Calculated properties

Q: What does DFT (r2SCAN) give for GeNi2Y2 in No. 15?
A: The 4p orbital population per Ge atom (occupied states) is 3.2 and the occupied Ge 4p band center relative to the Fermi level is -3.18 eV.

Task: estimate the DFT (r2SCAN) result for Ga2Pd8Sn in No. 71.
Answer: 5s orbital population per Sn atom (occupied states) 1.3, occupied Sn 5s band center relative to the Fermi level -8.19 eV, 5p orbital population per Sn atom (occupied states) 2.4 and occupied Sn 5p band center relative to the Fermi level -4.27 eV

Q: What does r2SCAN+rVV10 give for C5H7Cl2N5 in No. 62?
A: The 3p orbital population per Cl atom (occupied states) is 5.7 and the normalized first moment of the occupied Cl 3p projected density of states about the VBM is -0.93 eV.

Task: estimate the DFT (r2SCAN) result for In15Sc4Y in No. 123.
Answer: 5p orbital population per In atom (occupied states) 2.1 and occupied In 5p band center relative to the Fermi level -3.46 eV

Q: What does r2SCAN+U give for Li2FePuO6 in R3?
A: The 3d orbital population per Fe atom (occupied states) is 5.6, the normalized first moment of the occupied Fe 3d projected density of states about the VBM is -5.69 eV, the 6d orbital population per Pu atom (occupied states) is 1.7, the normalized first moment of the occupied Pu 6d projected density of states about the VBM is -3.60 eV, the 5f orbital population per Pu atom (occupied states) is 4.7 and the normalized first moment of the occupied Pu 5f projected density of states about the VBM is -2.09 eV.

Q: What does r2SCAN+rVV10 give for Y2AuSb4 in P-4m2?
A: The 4d orbital population per Y atom (occupied states) is 2.2, the occupied Y 4d band center relative to the Fermi level is -2.60 eV, the 5d orbital population per Au atom (occupied states) is 9.6, the occupied Au 5d band center relative to the Fermi level is -5.31 eV, the 5s orbital population per Sb atom (occupied states) is 1.6 and the occupied Sb 5s band center relative to the Fermi level is -9.32 eV.

Task: estimate the DFT (r2SCAN) result for CSbTa3 in No. 63.
Answer: 5d orbital population per Ta atom (occupied states) 4.1, occupied Ta 5d band center relative to the Fermi level -3.23 eV, 2p orbital population per C atom (occupied states) 3.3, occupied C 2p band center relative to the Fermi level -5.12 eV, 5s orbital population per Sb atom (occupied states) 1.5 and occupied Sb 5s band center relative to the Fermi level -11.13 eV

Q: What does DFT (r2SCAN) give for Ba2Pd6CuGe in C2/m?
A: The 4s orbital population per Ge atom (occupied states) is 1.5, the occupied Ge 4s band center relative to the Fermi level is -9.11 eV, the 4p orbital population per Ge atom (occupied states) is 2.8 and the occupied Ge 4p band center relative to the Fermi level is -3.42 eV.

Q: What does r2SCAN+rVV10 give for Br3ClZr2 in No. 31?
A: The 4d orbital population per Zr atom (occupied states) is 3.0, the normalized first moment of the occupied Zr 4d projected density of states about the VBM is -2.46 eV, the 4p orbital population per Br atom (occupied states) is 5.2, the normalized first moment of the occupied Br 4p projected density of states about the VBM is -4.82 eV, the 3p orbital population per Cl atom (occupied states) is 5.4 and the normalized first moment of the occupied Cl 3p projected density of states about the VBM is -5.45 eV.

Task: estimate the DFT (r2SCAN) result for B4Fe3Ir2Y2 in No. 69.
Answer: 4d orbital population per Y atom (occupied states) 2.0, occupied Y 4d band center relative to the Fermi level -3.11 eV, 3d orbital population per Fe atom (occupied states) 6.9, occupied Fe 3d band center relative to the Fermi level -2.15 eV, 5d orbital population per Ir atom (occupied states) 7.8 and occupied Ir 5d band center relative to the Fermi level -3.67 eV

Task: estimate the r2SCAN+U result for CaMoO3 in No. 2.
Answer: 4d orbital population per Mo atom (occupied states) 3.8, normalized first moment of the occupied Mo 4d projected density of states about the VBM -3.99 eV, 2p orbital population per O atom (occupied states) 5.1 and normalized first moment of the occupied O 2p projected density of states about the VBM -3.97 eV

Q: What does DFT (r2SCAN) give for B2CaNRh2 in No. 139?
A: The 4d orbital population per Rh atom (occupied states) is 8.3, the occupied Rh 4d band center relative to the Fermi level is -2.55 eV, the 2p orbital population per B atom (occupied states) is 2.2, the occupied B 2p band center relative to the Fermi level is -4.71 eV, the 2p orbital population per N atom (occupied states) is 4.3 and the occupied N 2p band center relative to the Fermi level is -5.44 eV.

Task: estimate the DFT (r2SCAN) result for Na2CuAsS4 in I-4.
Answer: 3d orbital population per Cu atom (occupied states) 9.7, normalized first moment of the occupied Cu 3d projected density of states about the VBM -1.65 eV, 4s orbital population per As atom (occupied states) 1.4, normalized first moment of the occupied As 4s projected density of states about the VBM -13.29 eV, 4p orbital population per As atom (occupied states) 2.7 and 3p orbital population per S atom (occupied states) 4.8

Q: What does r2SCAN+U give for Be3Ge3Mn4O12Se in No. 218?
A: The 2p orbital population per O atom (occupied states) is 5.1, the normalized first moment of the occupied O 2p projected density of states about the VBM is -3.53 eV, the 4p orbital population per Se atom (occupied states) is 5.1 and the normalized first moment of the occupied Se 4p projected density of states about the VBM is -1.49 eV.

Q: What does DFT (r2SCAN) give for Hf11N12 in No. 2?
A: The 5d orbital population per Hf atom (occupied states) is 2.3, the occupied Hf 5d band center relative to the Fermi level is -4.77 eV, the 2p orbital population per N atom (occupied states) is 4.1 and the occupied N 2p band center relative to the Fermi level is -5.41 eV.

Q: What does DFT (r2SCAN) give for Au2MgPd3 in No. 189?
A: The 4d orbital population per Pd atom (occupied states) is 9.5, the occupied Pd 4d band center relative to the Fermi level is -2.36 eV, the 5d orbital population per Au atom (occupied states) is 9.8 and the occupied Au 5d band center relative to the Fermi level is -4.53 eV.